First-principles data

- La₂Ag₂Al₃ [C2/m], Pb dopant on an Al site (5-fold site), 1 of 12 replaced: TM density of states within about 0.4 eV of the Fermi energy 0.622 states/eV per atom
- VFe4Al3 [P4/mmm], neutral V vacancy, 32-atom cell: DFT-PBEsol density of states within about 0.4 eV of the Fermi energy 1.077 states/eV per atom, DOS spin polarization near EF -52.42 %, largest atomic spin magnetic moment 0.721 μ_B
- SrPdSb [P6₃/mmc], neutral Sr on the Sb site, calculated in a cell of 24 atoms: DFT-PBEsol (remark: doubtful) density of states within about 0.4 eV of the Fermi energy 0.467 states/eV per atom
- Y6Sn3N2 [I4/mmm]: DFT-HSE06 density of states within about 0.4 eV of the Fermi energy 0.085 states/eV per atom
- ZrTaSn₂S₈ [P2/m], neutral Sn self-interstitial, calculated in a cell of 24 atoms: r2SCAN+D3(BJ) density of states within about 0.4 eV of the Fermi energy 0.261 states/eV per atom
- 1T-NbS2 [P-3m1], Pd substituting for Nb, 1 in 9: rVV10 density of states within about 0.4 eV of the Fermi energy 0.554 states/eV per atom
- Ca2LaSe3 [P-3m1], neutral B interstitial, 24-atom cell: PBEsol+D3(BJ) density of states within about 0.4 eV of the Fermi energy 0.234 states/eV per atom
- HfMoN2 [P-6m2], neutral B interstitial, 32-atom cell: DFT-r2SCAN density of states within about 0.4 eV of the Fermi energy 0.415 states/eV per atom
- YRhBC [P4/nmm], Si dopant on a C site, 1 of 8 replaced: AM05 density of states within about 0.4 eV of the Fermi energy 0.340 states/eV per atom
- MgPtAu₆ [C2/m], neutral Au on the Pt site, calculated in a cell of 32 atoms: GAM density of states within about 0.4 eV of the Fermi energy 0.328 states/eV per atom
- Y₃Sc₂ [R3̄m]: DFT-HSE06 density of states within about 0.4 eV of the Fermi energy 1.292 states/eV per atom
- Ru4IrNiAl6 [P4mm], neutral Ru vacancy (site 3 of 4), 48-atom cell: DFT (LDA) density of states within about 0.4 eV of the Fermi energy 0.520 states/eV per atom
- AuCu3-type LaSn₃: DFT (LDA) density of states within about 0.4 eV of the Fermi energy 0.506 states/eV per atom
- Y₃Ru₂Al₉ [Immm]: BLYP density of states within about 0.4 eV of the Fermi energy 0.415 states/eV per atom
- Pd₃Bi₂S₂ [I2₁3], neutral S on the Pd site, calculated in a cell of 28 atoms: DFT-r2SCAN density of states within about 0.4 eV of the Fermi energy 0.290 states/eV per atom
- LaNiAuSn₂ [Cmme], Bi dopant on a Sn site (5-fold site), 1 of 12 replaced: DFT-HSE06 density of states within about 0.4 eV of the Fermi energy 0.313 states/eV per atom
- NbW₃S₆Se₂ [Imm2], vanadium dopant on a W site (next to 6 S), 1 of 6 replaced: DFT (LDA) density of states within about 0.4 eV of the Fermi energy 0.366 states/eV per atom
- LaPd₈In₂ [P1̄]: r2SCAN+SOC density of states within about 0.4 eV of the Fermi energy 0.401 states/eV per atom
- NbMoSeTe3 [P3m1], Sb substituting for Nb, 1 in 4: DFT-r2SCAN density of states within about 0.4 eV of the Fermi energy 0.315 states/eV per atom, total spin magnetic moment of the cell 0.000 μ_B, largest atomic spin magnetic moment 0.000 μ_B
- Ta₅Mo₂ [R3̄m]: r2SCAN+SOC density of states within about 0.4 eV of the Fermi energy 0.901 states/eV per atom
- NiRh₃Ag₂Cu₆ [I4mm]: DFT-PBEsol density of states within about 0.4 eV of the Fermi energy 1.084 states/eV per atom, DOS spin polarization near EF -11.36 %, largest atomic spin magnetic moment 0.323 μ_B, formation energy referenced to the P4/mmm phases of Rh₂AgCu₃ and Ni₂AgCu₃ 3.312 meV atom⁻¹
- Rh2ZnIn2 [P4/mbm], neutral Zn-on-In antisite, 30-atom cell: DFT-r2SCAN density of states within about 0.4 eV of the Fermi energy 0.374 states/eV per atom
- Ta₂Ni₂GeSi [Pmc2₁]: DFT-PBEsol density of states within about 0.4 eV of the Fermi energy 0.558 states/eV per atom
- Y₂Pd₄CuGa₃ [P4̄m2], neutral Cu on the Ga site (5-fold site), calculated in a cell of 40 atoms: DFT-HSE06 density of states within about 0.4 eV of the Fermi energy 0.401 states/eV per atom
- WRuCu₂Al₆ [Amm2]: DFT-PBEsol density of states within about 0.4 eV of the Fermi energy 0.469 states/eV per atom
- Sc₄Ga₃Si [Pmm2], Sb dopant on a Si site, 1 of 4 replaced: DFT-PBEsol density of states within about 0.4 eV of the Fermi energy 0.731 states/eV per atom
- Sc₂PS [Pmmn]: SG4 density of states within about 0.4 eV of the Fermi energy 0.363 states/eV per atom
- Ca₂Pd₄SnGe₃ [C222]: DFT-PBEsol density of states within about 0.4 eV of the Fermi energy 0.464 states/eV per atom
- alpha-Ti₃C₂Si, Li dopant on a Ti site (6-fold site), doped with 16.7% lithium: AM05 density of states within about 0.4 eV of the Fermi energy 0.343 states/eV per atom
- MgHfZr₆ [P4/mmm], neutral Mg on the Zr site (next to 4 Hf and 8 Zr), calculated in a cell of 32 atoms: r2SCAN+D3(BJ)+SOC density of states within about 0.4 eV of the Fermi energy 1.115 states/eV per atom
- Zr₅P₂Se₄ [C2/m], Pb dopant on a Zr site (site 1 of 3), 1 of 15 replaced: rVV10 density of states within about 0.4 eV of the Fermi energy 0.459 states/eV per atom
- UAu2Sn [R-3m], Pb substituting for Sn, 1 in 8: DFT-PBEsol density of states within about 0.4 eV of the Fermi energy 1.740 states/eV per atom, total spin magnetic moment of the cell 0.000 μ_B, largest atomic spin magnetic moment 2.055 μ_B